Simulation summary

Sr3Ti2RuO9 (Cmmm) by DFT (PBEsol) -> electronic DOS in a window of about ±0.4 eV centered on the Fermi energy 0.236 states/eV per atom, spin polarisation in the vicinity of the Fermi level -3.90 %, highest spin magnetic moment among all atomic sites 0.375 μB